| Formula | Space group | Case | Method | Remark | Result |
|---|---|---|---|---|---|
| Cu2WP2Cl2 | - | V_Cl[0] defect in a sheet, 28 atoms/cell | PBEsol0 | doubtful | calculated max. energy gap near E_F 1.502 eV |
| Mg2SnSiN4 | I-4, no. 82 | Ge_Sn defect, 1/4 substitution | HSE06 | - | calculated max. energy gap near E_F 3.660 eV; calculated electronic gap between occupied and empty levels 3.660 eV |